DFT results

We ran G0W0@r2SCAN (with r2SCAN's spin-orbit coupling added) on ordered AgIn₀.₅Ga₀.₅Te₂ (space group I4̄, #82) and found that its calculated G0W0+SOC direct band gap is 0.93 eV and its calculated difference between the direct and fundamental band gaps (G0W0+SOC) is 0.00 eV.
When BeIn₂S₄ (space group I4̄2m, #121) is calculated with the Bethe-Salpeter equation for an X-ray absorption spectrum (on r2SCAN's bands), the Be K-edge XANES first-peak cross section (BSE) is 8.00 Mb.
When the (110) surface of Sc4Zn (space group C2/m) is calculated with GGA-PBEsol, the workfunction is 3.52 eV.
When Ca4Bi2O9 (space group P-3c1) is calculated with r²SCAN, the formation enthalpy is -2.25 eV per atom.
When AlPSZn (space group R3m, #160) is calculated with r²SCAN, the mass per unit volume is 3.22 g/cm³, the E_hull (compound itself excluded from the hull) is -8 meV per atom and the cohesion energy is 3.72 eV per atom.
When CaSc2Te4 (space group P2/m) is calculated with r2SCAN+rVV10, the r2SCAN phonon thermal conductivity in the a direction at room temperature from Boltzmann transport theory is 4.80 W/mK, the lattice thermal conductivity along the b axis at room temperature (BTE, r2SCAN) is 5.78 W/mK, the κ_L,c(300 K) from DFT (r2SCAN) + phonon BTE is 3.17 W/mK, the MFP below which phonons contribute 50% of κ_lat at room temperature (r²SCAN, BTE) is 26.3 nm, the isotope-pure κ_ph at room temperature, averaged over directions (BTE, r2SCAN) is 4.56 W/mK and the r2SCAN BTE 4ph share of heat-carrying phonon scattering at room temperature is 6.7 %.
We ran HSE on Ag₂CdS₂Se₂Si (space group Pc, #7) and found that its calculated minimum direct band gap is 2.26 eV.
We ran HSE on dolomite-type B₂BaO₆Ti and found that its calculated band-gap energy is 4.24 eV.
We ran G0W0@r2SCAN (with r2SCAN's spin-orbit coupling added) on defect chalcopyrite Al₂HgTe₄ and found that its calculated G0W0+SOC direct band gap is 2.04 eV and its calculated difference between the direct and fundamental band gaps (G0W0+SOC) is 0.00 eV.
When Zn2VN3 (space group Cmc21) is calculated with r²SCAN, the lattice thermal conductivity along the most conductive direction at room temperature (BTE, r2SCAN) is 28.60 W/mK and the κ_L(isotopically pure)/κ_L(natural) − 1 (r2SCAN, 300 K) is 3.56 %.
When Ag2HgSiSeS3 (space group Cm) is calculated with r2SCANh, the static ε_r is 12.7.
We ran r²SCAN on LiCl (space group P63mc) and found that its highest AO figure of merit for longitudinal acoustic waves is 3.17 10⁻¹⁵ s³/kg, its maximum n⁷p²/(ρv) for Brillouin scattering is 88.2 10⁻⁹ m² s/kg, its dn_avg/dP is 11.88 10⁻³ per GPa and its maximum stress-optic coefficient is 4.13 per TPa.